With r2SCAN, we obtain for Be4Pt5Ca2 (#69) a theoretical band gap of 0.00 eV.
Calculations on Sc3La (#44) with r2SCAN yield an interband ε2 (3 eV) of 9.5 and an interband ε2 (5 eV) of 4.4.
With r2SCAN+U, we obtain for CuMo3O10·H2O (#62) a formation energy of -1.60 eV per atom.
Calculations on C20H22N8Pd (P-1) with HSE06 yield a theoretical band gap of 3.15 eV.
Calculations on Ti3Ba3O8 (#2) with r2SCAN+U yield a formation energy of -3.24 eV per atom.
Calculations on Ga2Cu2Hf (#139) with r2SCAN yield an absorption of a small sphere in water (400 to 700 nm) of 19 μm²/μm³ and an absorption of a small sphere in water (700 to 1350 nm) of 7.1 μm²/μm³.
Calculations on Ru3Lu3Ce (#160) with r2SCAN yield a field gradient Vzz (Lu) of 20.9 ×10²¹ V/m², a field gradient's asymmetry (Lu) of 0.42, a quadrupole coupling size (Lu) of 1766 MHz, a highest NQR line (Lu) of 371 MHz, a field gradient Vzz (Ru) of 13.1 ×10²¹ V/m² and a field gradient's asymmetry (Ru) of 0.23.
With r2SCAN, we obtain for Al3GaPt4Sr2 (#115) a mean Bader charge (Sr) of 1.42 e, a mean Bader charge (Pt) of -2.20 e, a mean Bader charge (Ga) of 0.44 e and a mean Bader charge (Al) of 1.83 e.
With r2SCAN+rVV10, we obtain for Ag2SiTe3 (P21/c) a nearest neighbours (Si–Te) of 2.48 Å and a nearest neighbours (Ag–Te) of 2.78 Å.
Calculations on TlTh2 (#140) with r2SCAN yield a states at the Fermi level per eV per atom of its element (Th 6d) of 0.72, a states at the Fermi level per eV per atom of its element (Th 5f) of 0.18, a states at the Fermi level per eV per atom of its element (Tl 6s) of 0.036 and a states at the Fermi level per eV per atom of its element (Tl 6p) of 0.44.
With r2SCAN, we obtain for UCaLi2Se4 (#10) a magnetic moment of 0.00 μB per atom.
Calculations on Mg2Te3O8 (#15) with r2SCAN yield an elastic constant (C44) of 29.9 GPa, an elastic constant (C55) of 46.5 GPa, an elastic constant (C66) of 24.1 GPa, an elastic constant (C15) of -2.3 GPa, an elastic constant (C25) of 6.2 GPa and an elastic constant (C35) of -7.7 GPa.
With r2SCAN+rVV10, we obtain for RhCs3Cl6 (#12) a mean Bader basin volume (Cs) of 39.1 Å³, a mean Bader basin volume (Rh) of 13.2 Å³ and a mean Bader basin volume (Cl) of 32.2 Å³.
With r2SCAN+rVV10, we obtain for SnMgBaAs2 (#36) a bulk modulus of 38 GPa.
Calculations on SnSbSe3 (#11) with r2SCAN+rVV10 yield a permittivity at 633 nm (ε1) of 20 and a permittivity at 633 nm (ε2) of 20.
Calculations on Sr3B6O11F2 (#4) with r2SCAN yield an electrons per atom (filled shells, B 2p) of 1.1, a band centre from the valence band top (filled shells, B 2p) of -5.50 eV, an electrons per atom (filled shells, O 2p) of 5.0, a band centre from the valence band top (filled shells, O 2p) of -3.17 eV, an electrons per atom (filled shells, F 2p) of 5.8 and a band centre from the valence band top (filled shells, F 2p) of -2.34 eV.